Simulation summary

1. TaW2Mo8 (C2/m), (001) surface, 5.9 Å film: r²SCAN+SOC electronic density of states near the Fermi level (within about 0.2 eV) 0.956 states/eV per atom
2. SbSeCl (C2/m), 2D sheet, thickness of 4 layers: rVV10 hole effective mass (harmonic mean over directions) 0.695 m_e